Simulation summary

Ba$_{2}$SrTi$_{3}$O$_{9}$ (Cmmm), -3.6% uniaxial strain along [010]
functional: PBE
maximum first-shell bond length around barium: 2.845 Å
mean ε$_{trans}$: 0.897 %